β-Si3N4(10-10) surface terminated with 4.5 NH2 and 4.5 NH per nm², band of the C-H stretch of CH3 bonded to N (the lower in wavenumber of 2 such; 3 modes per cell) at the reacting site after the step N-H* + Hf(NMe2)4 → N-Hf(NMe2)3* + HNMe2, cell covering 1.3 square nanometres | PBEsol (remark: such values missed their lab check in r2SCAN+rVV10; the product may have lower forms) | harmonic wavenumber (intensity-weighted mean): 2818 cm-1